When tantalum aluminum carbide (Ta<sub>2</sub>Al<sub>3</sub>C<sub>4</sub>) (P6<sub>3</sub>/mmc, no. 194) is calculated with r2SCAN meta-GGA, the average DOS within approximately ±0.4 eV of the Fermi level is 0.126 states/eV per atom.